Simulation summary

At the PET-MAD-S 1.6 (machine-learned potential) level, ordered Si₀.₂₅Ge₀.₇₅O₂ (C2) ((010)-plane biaxial strain: -1.6%) shows an E_strain of 1.025 meV atom⁻¹ and a ⟨σ_∥⟩ (tension positive) of -0.724 GPa.